Ti3PtSi4 [Pm] by PBEsol => ΔHf -0.66 eV/atom
WB4 [Immm] by MACE-MPA-0 (machine-learned potential) => ΔHf -0.05 eV/atom
In2TeS [Ima2] by PET-MAD-S 1.6 (machine-learned potential) => ΔHf -0.47 eV/atom
InAg2Lu [Fm-3m] by revTPSS (remark: doubtful: it includes the strain energy of another functional's geometry) => ΔHf -0.37 eV/atom
Al2Ga3InN6 [P3m1] by PET-OMAD-S (machine-learned potential) => ΔHf -0.74 eV/atom
PbZnSSe [P-6m2] by optB88-vdW => ΔHf -0.48 eV/atom
HfPt2SeTe5 [P3m1] by PBE (remark: doubtful: it includes the strain energy of another functional's geometry) => ΔHf -0.55 eV/atom
AlInO3 [C2/m] by PBE => ΔHf -2.17 eV/atom
RbBH8O7 [P-1] by PBE+D3(BJ) => ΔHf -1.28 eV/atom
NbZrHfSe6 [P3m1] by PBE+D3(BJ) => ΔHf -1.14 eV/atom
VNbC2 [P-6m2] by PBE => ΔHf -0.38 eV/atom
AlGaIn2O4 [P-31m] by PBEsol => ΔHf -1.89 eV/atom
Nb2S2SeTe [P3m1] by PET-OMAD-S (machine-learned potential) (remark: doubtful: it includes the strain energy of another functional's geometry) => ΔHf -0.89 eV/atom
ZnSnO2 [R-3m] by rev-vdW-DF2 => ΔHf -1.28 eV/atom
InPbNH2 [P-6m2] by PBE (remark: doubtful: it includes the strain energy of another functional's geometry) => ΔHf 0.52 eV/atom
Bi3In2Ag2Au3 [C2/m] by PBE => ΔHf 0.04 eV/atom
Mg3As2 [Pn-3m] by r2SCAN => ΔHf -0.62 eV/atom; vs measured: Mg3As2 (phase not stated): formation enthalpy -371.5 kJ/mol (298 K)
SbNbO4 [P-4m2] by MACE-MPA-0 (machine-learned potential) => ΔHf -1.99 eV/atom
TiNbGe2 [Cmmm] by PBE => ΔHf -0.34 eV/atom
Al3Ga2InN6 [P3m1] by PET-OMAD-S (machine-learned potential) => ΔHf -0.90 eV/atom
Ni6Ru2GeSi3 [Pm] by PBEsol => ΔHf -0.50 eV/atom
InGaSbAs [P3m1] by PBEsol => ΔHf -0.10 eV/atom
Sn2CO6 [C222] by r2SCAN (remark: doubtful: it includes the strain energy of another functional's geometry) => ΔHf -1.19 eV/atom
Ge2Sb2Se5 [P-3m1] by PBE+rVV10L (remark: doubtful: it includes the strain energy of another functional's geometry) => ΔHf -0.27 eV/atom
NbNaOH3 [P-1] by r2SCAN (remark: doubtful: it includes the strain energy of another functional's geometry) => ΔHf -0.69 eV/atom
Pt2WSi3 [Pmc21] by LAK (remark: doubtful: it includes the strain energy of another functional's geometry) => ΔHf -0.46 eV/atom
TaTi4C5 [R-3m] by PBEsol (remark: doubtful: it includes the strain energy of another functional's geometry) => ΔHf -0.90 eV/atom
Al2Ga2PAs3 [R3m] by PBE => ΔHf -0.43 eV/atom
AlGaP2 [Cm], Cm order with 56% unlike pairs by PBEsol => ΔHf -0.48 eV/atom
SnTiS4 [P2/m] by r2SCAN+rVV10 => ΔHf -1.03 eV/atom
Co2LiNaO4 [P2/m] by PBE => ΔHf -1.40 eV/atom
K5Sr2Bi3 [I4/mmm] by PBE+D3(BJ) (remark: doubtful: it includes the strain energy of another functional's geometry) => ΔHf -0.55 eV/atom